First-principles data

[HSE06 hybrid DFT] rhombohedral BaTiO3, palladium replacing barium (PdBa): maximum stable charge state, q_max = 2 e, lowest thermodynamically stable charge state = -2 e
[G0W0@ωB97X-D3(BJ)//ωB97X-D3(BJ)] gaseous PO2F, name: fluorodioxophosphorus (remark: not checked against measurements): E_B of occupied level 8 (numbered from the HOMO, degenerate levels grouped) = 21.9 eV, E_B of occupied level 9 (numbered from the HOMO, degenerate levels grouped) = 32.0 eV, E_B of occupied level 10 (numbered from the HOMO, degenerate levels grouped) = 33.2 eV, E_B of occupied level 11 (numbered from the HOMO, degenerate levels grouped) = 40.5 eV
[r2SCAN meta-GGA] hexagonal TaN (space group P-62m), S at a vacancy trap on the N sublattice (remark: not checked against measurements; the small cell strains the interstitial, raising its energy): log₁₀ c_v for 50% S trapping at 100 °C (c_v in vacancies per host atom) = -53.6, log₁₀ c_v for 50% S trapping at 400 °C (c_v in vacancies per host atom) = -29.5, log₁₀ c_v for 50% S trapping at 800 °C (c_v in vacancies per host atom) = -18.3
[r²SCAN on HSE06 geometries] wurtzite AlN, pair made of magnesium replacing aluminum and calcium replacing aluminum (MgAl–CaAl), charge 0, spin 1, about Cs symmetry, nucleus: Ca with 4 N at 2.18 to 2.25 Å, part of the defect, 2.22 Å from the atom with the most spin (remark: the ground state is unsure; the isotropic part lacks core polarization): ⁴³Ca Fermi contact coupling = -16.1 MHz, anisotropic ⁴³Ca hyperfine constant b (A∥ = a + 2b) = -3.38 MHz
[HSE06 hybrid DFT] cubic C (space group Fd-3m), pair made of a tin substitutional and a magnesium substitutional (SnC–MgC), charge +1, spin 1/2, about Cs symmetry, nucleus: Mg with 9 C at 1.83 to 2.07 Å and 1 Sn at 2.26 Å, part of the defect, 3.71 Å from the atom with the most spin: ²⁵Mg NQCC = -8.46 MHz, η_Q = 0.81, N↑ − N↓ in the atom's Voronoi cell = 0.016 electrons, s-projected spin magnetization within the atom's PAW sphere = -0.001 electrons, PAW-sphere p spin population of the atom = 0.006 electrons, d contribution to the site's PAW-sphere spin magnetisation = 0.009 electrons
[ωB97M-V//ωB97X-D3(BJ)] gas-phase SiCl3(hmds) → SiCl3 + hmds, hmds: bis(trimethylsilyl)amido (remark: not checked against measurements): BDE at 0 K = 4.91 eV
[rev-vdW-DF2] the reaction SiBr2I2* → SiBr2I* + I* on Si-terminated Mo5Si3(110) (remark: a much lower path may exist; DFT didn't follow the whole path): d(Si–I) at the transition state for the bond being cleaved = 2.88 Å, ν_imag of the transition state (magnitude, slab frozen) = 25 cm⁻¹, net charge on the adsorbate at the saddle point (Bader partitioning) = -0.29 e, ZPE correction to the forward barrier = -0.01 eV
[HSE06 hybrid DFT] α-Al2O3 (space group R-3c), Na on Al's site, net spin 2 μB at charge 0 and 1 μB at charge -1 (remark: such values missed their lab check): relaxation energy in charge state 0, from the equilibrium geometry of charge state -1 = 1.05 eV, S (q = 0, from the q = -1 geometry) = 15, energy of the effective phonon mode at charge 0, 1D configuration coordinate for the 0/-1 transition = 59 meV, relaxation energy in charge state -1, from the equilibrium geometry of charge state 0 = 1.37 eV, S (q = -1, from the q = 0 geometry) = 18, energy of the effective phonon mode at charge -1, 1D configuration coordinate for the 0/-1 transition = 67 meV
[HSE06 on r²SCAN geometries] non-crystalline In–Ga–Zn oxide with [In]:[Ga]:[Zn] = 3:2:1, In atom (bonded to 6 O; 3.45 Å from the defect) at an O vacancy (charge +2; the missing O was bonded to 1 In, 1 Ga and 2 Zn; nearest metals Ga at 2.3 Å, Zn at 2.3 Å, Zn at 2.5 Å, In at 2.6 Å and Zn at 3.1 Å) (remark: such values missed their lab check, which had only other elements; a learned potential made the glass): ¹¹⁵In nuclear quadrupole coupling constant (C_Q) = 177 MHz
[r²SCAN+rVV10] initially unpassivated gold (100) surface with hydrogen adsorbed to an areal density of 5.9 atoms/nm², in-plane supercell area: 1.34 nm2 (remark: from a provisional projection): bond-averaged H-Au ICOHP for added H atoms with Au coordination number 2 = -2.04 eV, mean ICOBI per H–Au bond, added H with 2 Au neighbors = 0.28
[DFT (PBEsol)] α-cristobalite SiO2(101) surface with 4.9 single silanol groups per nm², band of the O-H stretch of hydrogen-bonded OH bonded to Hf and Si (one mode per cell) at the reacting site after the step Ge-O-H* + HfCl4 → Ge-O-HfCl3* + HCl (earlier: GeCl4 binds at O-H and loses Cl as HCl, then H2O replaces the grafted group's Cl with OH, releasing HCl (three times)), slab model with a cell area of 1.6 nm² (remark: the product may have lower forms): average length of the stretching bonds = 1.012 Å
[HSE06 on r²SCAN geometries] non-crystalline In–Ga–Zn oxide with [In]:[Ga]:[Zn] = 1:1:4, O atom (bonded to 1 In and 3 Zn at 1.96 to 2.11 Å), pristine structure from quench run 6 (remark: such values missed their lab check; a learned potential made the glass): ¹⁷O quadrupolar coupling constant C_Q = 3.26 MHz